Simulation summary

Ba3CaGa4 (space group C2/m, #12) was studied in r²SCAN, where its mean Ba Bader volume equals 35.8 Å³, its mean Ca Bader volume equals 22.0 Å³ and its mean Ga Bader volume equals 41.0 Å³. ZnGa4As4S (space group R3m, #160) was studied in r²SCAN, where its m* of holes parallel to the (001) plane equals 0.38 mₑ and its effective hole mass along the crystallographic c axis equals 9.2 mₑ. ScZr4Ti (space group C2/c, #15) was studied in r²SCAN, where its imaginary part of the interband dielectric function at 3 eV equals 17 and its imaginary part of the interband dielectric function at 5 eV equals 7.0. Within r2SCAN+U, RbPuF4 (space group Pnma, #62) is found to have a Rb 4p electron count per atom (filled states) of 5.9, a centroid of the occupied Rb 4p PDOS (E_VBM = 0) of -10.87 eV, a Pu 6d electron count per atom (filled states) of 0.9, a centroid of the occupied Pu 6d PDOS (E_VBM = 0) of -6.17 eV, a Pu 5f electron count per atom (filled states) of 5.1 and a centroid of the occupied Pu 5f PDOS (E_VBM = 0) of -0.90 eV.